| crystal | theory | remark | defect segregation energy, E_seg, from the NiAl bulk to the boundary (negative for attraction) [eV] |
|---|---|---|---|
| diffusion of the pair of substitutional Ti and a vacancy on Ni sites along the Σ5 (210)[001] symmetric tilt grain boundary in CsCl-type NiAl | PBEsol | not checked against measurements; the defect's lowest form includes an antisite, and might come apart | -1.31 |